| Formula | Symmetry | Case | Method | Strain normal to the (0001) plane [%] |
|---|---|---|---|---|
| rhombohedral F4 La1 Rb1 | R-3m, #166 | (0001) in-plane biaxial strain of +1.6% | LDA | -1.459 |